## amorphous Al2O3 with 7.2 OH per 100 Å² of surface, reaction EtSH → SEt* + H* (by S-H scission; EtSH = ethanethiol), cell footprint 1.11 nm², gas pressure set to 10 Pa
transition-state theory on ωB97M-V//r²SCAN+rVV10 results
remark: r2SCAN+rVV10 missed its lab check on sticking probabilities; one patch of a glass that a learned potential made; the slab has a lower form; with estimated vibrations
log10 k_fwd (k_fwd in s⁻¹, adsorbed reactant) at 250 °C: 5.1

## bare TiN(100), reaction HfCpCl3 → C5H4Cl3Hf* + H* (by C-H scission, with the H going to the surface's N; HfCpCl3 = trichloro(cyclopentadienyl)hafnium), 1.16 nm² cell, gas at 10 Pa
transition-state theory on rev-vdW-DF2//r²SCAN+rVV10 results
remark: this method missed its lab check on sticking probabilities; with estimated vibrations
log10 k_fwd (k_fwd in s⁻¹, adsorbed reactant) at 250 °C: 3.8

## amorphous SiO2 with 4.1 OH per 100 Å² of surface, reaction O-[C4H12NSi]* + Ru(dmpd)2 → O-Ru(dmpd)* + [C4H12NSi]dmpd (Ru(dmpd)2 = bis(2,4-dimethylpentadienyl)ruthenium) at a full inhibitor layer of bis(dimethylamino)dimethylsilane (bound by SiMe2(NMe2)2 + H* → SiC4H12N* + C2H7N; 2.1 per nm²), less one molecule per cell,, cell footprint 1.45 nm², gas pressure set to 10 Pa
transition-state theory on ωB97M-V//r²SCAN+rVV10 results
remark: not checked against measurements; from a constrained structure, not a true saddle; one patch of a glass that a learned potential made; the reference layer relaxed to a lower form; the slab has a lower form; with estimated vibrations
log10 k_fwd (k_fwd in s⁻¹, adsorbed reactant) at 250 °C: -30.5

## amorphous HfO2 with 6.7 OH per 100 Å² of surface, reaction HfCl4 → HfCl3* + Cl* at a full inhibitor layer of benzenethiol (bound by PhSH + OH* → C6H5S* + H2O; 4.2 per nm²), cell footprint 1.19 nm², gas pressure set to 10 Pa
transition-state theory on HSE06-D3(BJ)//r²SCAN+rVV10 results
remark: not checked against measurements; one patch of a glass that a learned potential made; with estimated vibrations
log10 k_fwd (k_fwd in s⁻¹, adsorbed reactant) at 250 °C: 3.2

## a-Si3N4 with an areal density of 4.3 per nm² for NH2 and 4.3 per nm² for NH, reaction [C6H5S]* + HfCp(NMe2)3 → NMe2* + [C6H5S]Hf(C5H5)(NMe2)2 (HfCp(NMe2)3 = (cyclopentadienyl)tris(dimethylamido)hafnium) at a full inhibitor layer of benzenethiol (bound by PhSH + NH2* → C6H5S* + NH3; 3.4 per nm²), less one molecule per cell,, cell footprint 1.16 nm², gas pressure set to 10 Pa
transition-state theory on rev-vdW-DF2//r²SCAN+rVV10 results
remark: not checked against measurements; from a constrained structure, not a true saddle; its edge-sharing tetrahedra may be unusually reactive; one patch of a glass that a learned potential made; the slab has a lower form; with estimated vibrations
log10 k_fwd (k_fwd in s⁻¹, adsorbed reactant) at 250 °C: -29.8

## bare W(110), reaction Hf(OiPr)4 → Hf(OiPr)3* + OiPr* (Hf(OiPr)4 = tetraisopropoxohafnium) at a full inhibitor layer of acetic acid (bound by AcOH → C2H3O2* + ½ H2; 7.4 per nm²), less one molecule per cell,, 1.48 nm² cell, gas at 10 Pa
transition-state theory on rev-vdW-DF2//r²SCAN+rVV10 results
remark: not checked against measurements; a higher saddle may lie on the way; the inhibitors move aside, over an unknown barrier; with estimated vibrations
log10 k_fwd (k_fwd in s⁻¹, adsorbed reactant) at 250 °C: -26.9

## pristine Ru(0001), reaction CoCp(CO)2 → C7H4CoO2* + H* (by C-H scission; CoCp(CO)2 = dicarbonyl(cyclopentadienyl)cobalt) at a full inhibitor layer of bis(dimethylamino)dimethylsilane (bound by SiMe2(NMe2)2 → SiC6H17N2* + ½ H2; 1.9 per nm²), cell footprint 1.57 nm², gas pressure set to 10 Pa
transition-state theory on optB88-vdW//r²SCAN+rVV10 results
remark: not checked against measurements; an unconfirmed saddle; the inhibitors move aside, over an unknown barrier; with estimated vibrations
log10 k_fwd (k_fwd in s⁻¹, adsorbed reactant) at 250 °C: -1.7